First-principles data

Pm-3m NiAl(110) on I4/mcm Mo5Si3(110) by r²SCAN+rVV10 -> work of separation 3.58 J/m², shortest distance across 2.33 Å, contact potential 0.32 eV
Pm-3m HoMg(110) on Pm-3m HfIr3(110) by r²SCAN+rVV10 -> work of separation 4.78 J/m², shortest distance across 2.62 Å, contact potential -1.17 eV
film of Au(111) [Fm-3m] on La2O3(0001) [P-3m1] by r²SCAN+rVV10 (remark: this method failed a lab check: work of separation) -> work of separation 0.80 J/m²
film of NbIr3(110) [Pm-3m] on YNiSb(110) [F-43m] by r²SCAN+rVV10 (remark: this method failed a lab check: work of separation) -> work of separation 3.49 J/m²
film of La2O3(0001) [P-3m1] on SrIn2O4(001) [Pnma] by r²SCAN+rVV10 -> work of separation 1.27 J/m², shortest distance across 2.16 Å, interface dipole 0.60 eV
film of Ti3AlC(100) [Pm-3m] on LaMg(100) [Pm-3m] by r²SCAN+rVV10 -> work of separation 2.16 J/m², shortest distance across 2.55 Å, contact potential 1.90 eV
film of Zr3O(0001) [R-3c] on ScAlO3(110) [Pnma] by r²SCAN+rVV10 (remark: this method failed a lab check: work of separation) -> work of separation 2.37 J/m²
Ir(111) on calcite-structured MgCO3(10−14) by r²SCAN+rVV10 (remark: this method failed a lab check: a work of adhesion's change between two substrates) -> work of separation 0.57 J/m², work of adhesion (at most twice the metal's surface energy) 0.57 J/m², contact angle 144 degrees
film of Nb3Al2C(100) [P4132] on TbTe(100) [Fm-3m] by r²SCAN+rVV10 -> work of separation 1.86 J/m², shortest distance across 2.39 Å, contact potential 0.61 eV
film of LaPd3(111) [Pm-3m] on Mg4Ta2O9(0001) [P-3c1] by r²SCAN+rVV10 (remark: this method failed a lab check: work of separation) -> work of separation 1.24 J/m²
film of TiO2(101) [I41/amd] on MgTi2O5(001) [Cmcm] by r²SCAN+rVV10 -> work of separation 1.33 J/m², shortest distance across 1.96 Å, interface dipole 2.22 eV
Im-3m Nb(111) on P-3m1 Ta2C(0001) by r²SCAN+rVV10 -> work of separation 4.22 J/m², shortest distance across 2.65 Å, contact potential -1.14 eV
film of PbSe(110) [Fm-3m] on MgPSe3(0001) [R-3] by r²SCAN+rVV10 -> work of separation 0.27 J/m², shortest distance across 3.52 Å, interface dipole 0.12 eV
Fdd2 PdF4(110) on Pmn21 AgCd2GaS4(110) by r²SCAN+rVV10 -> work of separation 1.56 J/m², shortest distance across 1.65 Å, interface dipole 3.44 eV
film of TaB(010) [Cmcm] on LaZn(110) [Pm-3m] by r²SCAN+rVV10 -> work of separation 3.74 J/m², shortest distance across 2.53 Å, contact potential 1.47 eV
Pt(111) on V-ended VB2(0001) (aluminium diboride structure) by r²SCAN+rVV10 (remark: this method failed its lab check) -> work of separation 5.79 J/m², work of adhesion (at most twice the metal's surface energy) 4.20 J/m², contact angle 0 degrees
Mo(110) on VSi-terminated A15-structured V3Si(001) by r²SCAN+rVV10 -> work of separation 5.18 J/m², work of adhesion (at most twice the metal's surface energy) 5.18 J/m², contact angle 58 degrees, spacing 2.12 Å
film of PdCoO2(01-15) [R-3m] on Pd4S(110) [P-421c] by r²SCAN+rVV10 -> work of separation 2.98 J/m², shortest distance across 2.06 Å, contact potential -0.44 eV
Fm-3m Co2FeAl(111) on P63/mmc InGaO3(0001) by r²SCAN+rVV10 (remark: this method failed a lab check: work of separation) -> work of separation 1.91 J/m²
film of Ca3AsN(100) [Pnma] on KI(110) [Fm-3m] by r²SCAN+rVV10 -> work of separation 0.62 J/m², shortest distance across 3.31 Å, interface dipole 0.48 eV
film of Na(110) [Im-3m] on InGaZnO4(11-20) [R3m] by r²SCAN+rVV10 (remark: this method failed a lab check: work of separation) -> work of separation 1.52 J/m²
film of Co(0001) [P63/mmc] on InGaN2(010) [Pmc21] [wurtzite (10-10)] by r²SCAN+rVV10 (remark: this method failed a lab check: work of separation) -> work of separation 2.50 J/m²
P63/mmc Ti(10-11) on I-42d AgInSe2(103) by r²SCAN+rVV10 (remark: this method failed a lab check: work of separation) -> work of separation 3.19 J/m²
film of W(110) [Im-3m] on Lu2Si2O7(110) [C2/m] by r²SCAN+rVV10 (remark: this method failed a lab check: work of separation) -> work of separation 1.18 J/m²
film of TiSi(001) [Pnma] on Li2ZrF6(10-11) [P-31m] by r²SCAN+rVV10 (remark: this method failed a lab check: work of separation) -> work of separation 0.68 J/m²
film of ZnGa2Se4(001) [I-4] on La2O2S(01-11) [P-3m1] by r²SCAN+rVV10 -> work of separation 1.04 J/m², shortest distance across 1.91 Å, interface dipole 2.44 eV
film of Zr5Te4(100) [I4/m] on BN(0001) [P63/mmc] by r²SCAN+rVV10 (remark: this method failed a lab check: work of separation) -> work of separation 0.20 J/m²
film of La2O3(0001) [P-3m1] on CsICl2(10-11) [R-3m] by r²SCAN+rVV10 -> work of separation 0.54 J/m², shortest distance across 1.99 Å, interface dipole -1.53 eV
P63/m Si3N4(10-10) on Cmc21 BaZnF4(110) by r²SCAN+rVV10 -> work of separation 1.78 J/m², shortest distance across 1.59 Å, interface dipole 0.45 eV
film of Ti2Se(010) [Pnnm] on Ti(0001) [P63/mmc] by r²SCAN+rVV10 -> work of separation 3.44 J/m², shortest distance across 2.40 Å, contact potential -0.94 eV
V(110) on V2C(111) (ζ-Fe2N structure) by r²SCAN+rVV10 -> work of separation 5.02 J/m², work of adhesion (at most twice the metal's surface energy) 5.02 J/m², contact angle 44 degrees, spacing 1.27 Å
Pd(111) on rock salt-structured TiN(001) by r²SCAN+rVV10 -> work of separation 2.71 J/m², work of adhesion (at most twice the metal's surface energy) 2.71 J/m², spacing 2.29 Å